When NdMnO3 (space group Pnma) is calculated with r2SCAN+U (remark: 4f levels left out), the theoretical VBM–CBM gap is 0.18 eV.